We ran harmonic transition-state theory on rev-vdW-DF2 on the reaction cod* → cyclo[CH2CH2CHCHCH2CHCHCH]* + H* on Rh(100) (cod: 1,5-cyclooctadiene) (remark: this method missed its lab check on barriers) and found that its log10 k_f(200 °C) in s⁻¹ is 12.2, its log10 k_f(300 °C) in s⁻¹ is 12.3, its log10 k_f(400 °C) in s⁻¹ is 12.3, its 300 °C reverse rate constant per site at unit coverages, log10(k/s⁻¹) is 6.6 and its log10 of the reaction probability per incident gas molecule at 300 °C is 0.0.
When the formation of Al* and F* from AlF* on a Ni₂Al₃(101̄1) slab with Al termination is calculated with harmonic transition-state theory on RPBE//rev-vdW-DF2, the log10 k_f(200 °C) in s⁻¹ is 3.7, the log10 k_f(300 °C) in s⁻¹ is 5.3, the log10 k_f(400 °C) in s⁻¹ is 6.3, the 300 °C reverse rate constant per site at unit coverages, log10(k/s⁻¹) is 5.3 and the log10 of the reaction probability per incident gas molecule at 300 °C is 0.0.